NaLiZnTe2 in P3m1 / r²SCAN+SOC (remark: doubtful: it includes the strain energy of another functional's geometry) / formation energy per atom: -0.91 eV atom⁻¹
WMo3P6As2 in Cm, point defect Sn_P (site 2 of 6), substituted fraction x = 1/18 / r²SCAN+SOC (remark: doubtful: it includes the strain energy of another functional's geometry) / substitution energy: 2.34 eV
(010) Y5HfN6 surface in C2/m, t_film = 15.2 Å / optB88-vdW / computed energy band gap: 0.00 eV
BeNa2SnSe4 in I-42m / PBEsol / volume: 26.1 Å3/atom
ScSbSe2Te, nanosheet / MVS (remark: doubtful) / E_vac − E_CBM: 3.84 eV
Ti4SbN2S in P-6m2, point defect Va_N^0, periodic cell with 32 atoms / r2SCAN / density of states within about 0.4 eV of the Fermi energy: 0.560 states/eV per atom
Ca3NiGa3 in P-1 / HSE06 / density of states within about 0.4 eV of the Fermi energy: 0.472 states/eV per atom
La8SiSb5 in I-4, point defect N_i^0, 28-atom cell, μi = μi(pure element) / r²SCAN+SOC (remark: doubtful: it includes the strain energy of another functional's geometry) / formation energy: -1.90 eV
(100) Cu8Ge surface in I4/mmm, t_film = 3.8 Å / vdW-DF3-opt1 (remark: doubtful) / density of states within about 0.2 eV of the Fermi energy: 0.391 states/eV per atom
BaAg2InSe4 in I-42m / r²SCAN+D3(BJ)-ATM+SOC / density of states within about 0.2 eV of the Fermi energy: 0.330 states/eV per atom
Mg4B15Ge in P1, well-separated dopants / HSE06 (remark: doubtful: it includes the strain energy of another functional's geometry) / energy of the pair relative to the two isolated defects: -1.766 eV
(100) V2Sn surface in I4/mmm, t_film = 8.1 Å / r²SCAN+rVV10 / density of states within about 0.2 eV of the Fermi energy: 0.818 states/eV per atom
(100) Cu2AlBS4 surface in I-4, t_film = 12.7 Å / LDA (remark: doubtful: it includes the strain energy of another functional's geometry) / specific surface energy: 1.25 J m-2
Nb3C2 in R-3c / LDA (remark: doubtful: it includes the strain energy of another functional's geometry) / formation energy per atom: -0.59 eV atom⁻¹
Pt5Ni6 in P1, point defect Va_Ni^0 (site 5 of 6), periodic cell with 33 atoms / PBEsol / average outward displacement of the defect's nearest neighbors: -0.018 Å / largest displacement of a host atom: 0.044 Å
PdAu in Pmma / PBEsol / density of states within about 0.2 eV of the Fermi energy: 0.724 states/eV per atom / average band velocity magnitude at EF: 3.813 10⁵ m/s